{"formula": "reaction TiCl2Br2(g) + e⁻ → TiClBr2(g) + Cl⁻(g)", "xc": "PBE0-D3(BJ)//ωB97X-D3(BJ)", "remark": "not checked against measurements", "minimum energy thermochemically required for the reaction at 0 K [eV]": 0.28}